* Ag₃Ti (space group Pm3̄m): LDA (VWN) average DOS within approximately ±0.2 eV of the Fermi level 1.469 states/eV per atom, spin polarization P close to the Fermi level 51.11 %, highest spin moment of any atom 1.192 μ_B
* NiPdSi (space group P3m1): DFT-r2SCAN average DOS within approximately ±0.2 eV of the Fermi level 0.465 states/eV per atom
* Ge₂TaTi (space group Amm2), (010) surface, 6.0 Å thin film: DFT-PBEsol average DOS within approximately ±0.2 eV of the Fermi level 0.914 states/eV per atom
* CdI2-type Te₂Ti, ultrathin sheet, thickness 1 layer: DFT (LDA) average DOS within approximately ±0.2 eV of the Fermi level 0.514 states/eV per atom
* C₄Hf₃Nb (space group R3̄m): DFT-r2SCAN average DOS within approximately ±0.2 eV of the Fermi level 0.227 states/eV per atom
* Nb₃S₄Se₂ (space group P1), ultrathin sheet, thickness 1 layer: PBE+D3(BJ) average DOS within approximately ±0.2 eV of the Fermi level 0.868 states/eV per atom
* WMoSi4 (space group I41/amd), (001) surface, 15.6 Å film: DFT-r2SCAN average DOS within approximately ±0.2 eV of the Fermi level 0.209 states/eV per atom
* AgAl₂Co (space group P4/mmm), (110) surface, 8.0 Å thin film: DFT-PBEsol average DOS within approximately ±0.2 eV of the Fermi level 0.493 states/eV per atom, spin polarization P close to the Fermi level -4.03 %, highest spin moment of any atom 0.051 μ_B